* Ca3Pd2Zn3 (Cmcm, orthorhombic): DFT (r2SCAN) bulk modulus 55 GPa
* NbV15P64 (C2, monoclinic): DFT (r2SCAN) bulk modulus 86 GPa
* Bi6MoO12 (R-3): DFT (r2SCAN) bulk modulus 69 GPa
* HfOsSi (Ima2, orthorhombic): DFT (r2SCAN) bulk modulus 237 GPa
* Zr7Ta8VC16 (P-1, triclinic): DFT (r2SCAN) bulk modulus 276 GPa
* CrNi3Sb4 (P-3m1, trigonal): DFT (r2SCAN) bulk modulus 106 GPa
* Sr4Al6O12Se (I-43m): DFT (r2SCAN) bulk modulus 88 GPa
* SrLaNi8B2 (P6/mmm, hexagonal): DFT (r2SCAN) bulk modulus 149 GPa
* NaLuO2 (R-3m, rhombohedral): DFT (r2SCAN) bulk modulus 98 GPa
* CuTiO3 (P2_1/c, monoclinic): DFT (r2SCAN) bulk modulus 168 GPa
* FeCo6Al5 (Cmmm, orthorhombic): DFT (r2SCAN) bulk modulus 181 GPa
* BaRuB (P4/nmm): DFT (r2SCAN) bulk modulus 34 GPa
* SbAsTe3 (C2/m, monoclinic): r2SCAN+rVV10 bulk modulus 26 GPa
* cubic perovskite CaZrO3: DFT (r2SCAN) bulk modulus 169 GPa; vs observed: CaZrO3 (GdFeO3-type perovskite, Pnma): bulk modulus = 154 GPa (isothermal, from high-pressure compression)
* NiCuBi2 (P-3m1, trigonal): DFT (r2SCAN) bulk modulus 88 GPa
* Nb2BN (Cmcm, orthorhombic): DFT-PBEsol bulk modulus 305 GPa
* MnGeI4 (C2/m, monoclinic): r2SCAN+rVV10 bulk modulus 19 GPa
* ZrIrCu (Cmcm, orthorhombic): DFT (r2SCAN) bulk modulus 186 GPa
* Ti4N3 (Cmmm, orthorhombic): DFT (r2SCAN) bulk modulus 240 GPa
* Cu2CdIn2Se5 (Cm, monoclinic): r2SCAN+rVV10 bulk modulus 62 GPa
* BiPt2O4 (I4_1/a, tetragonal): DFT (r2SCAN) bulk modulus 166 GPa
* NdMoBO6 (P2_1/c, monoclinic): DFT (r2SCAN) bulk modulus 85 GPa
* LuBiTe3 (R3m, rhombohedral): r2SCAN+rVV10 bulk modulus 31 GPa
* Mo3Ir5 (Amm2, orthorhombic): DFT (r2SCAN) bulk modulus 348 GPa